Calculated properties

| Compound | Case | Functional | Remark | Result |
|---|---|---|---|---|
| gaseous Cu(PMe3)⁻ | singlet, in loosely held pieces, anion of: (trimethylphosphine)copper | ωB97X-D3(BJ) | - | distance between Cu and P 4.771 Å |
| amorphous HfO2 surface with an OH density of 6.7 nm⁻² | reaction O-H* + HfCp(NMe2)3 → O-Hf(C5H5)(NMe2)2* + HNMe2 (HfCp(NMe2)3 = (cyclopentadienyl)tris(dimethylamido)hafnium) at a full inhibitor layer of CF3COOH (bound by CF3COOH + OH* → C2O2F3* + H2O; 4.2 per nm²), supercell area 1.19 nm², p_gas = 10 Pa | transition-state theory on optB88-vdW//r²SCAN+rVV10 | not checked against measurements; an unconfirmed saddle; one patch of a glass that a learned potential made; with estimated vibrations | Arrhenius activation energy for reaction from the adsorbed state (250 °C) 1.53 eV; base-10 logarithm of the unimolecular rate constant from the adsorbed state in s⁻¹ at 250 °C -4.1; log10 of the reaction probability per surface collision at 250 °C -14.8 |